{"formula": "FeV3O9", "sg": "C2/c", "xc": "r2SCAN+U", "volume [Å³ per atom]": 15.3}
{"formula": "SrLuCuSe₃", "sg": "No. 63", "xc": "HSE", "volume [Å³ per atom]": 24.0}
{"formula": "NiB₂S₂", "sg": "No. 187", "case": "no spin", "xc": "GGA-PBE", "volume [Å³ per atom]": 12.0}
{"formula": "Li2IrP", "sg": "P63/mmc", "xc": "r²SCAN", "volume [Å³ per atom]": 14.1}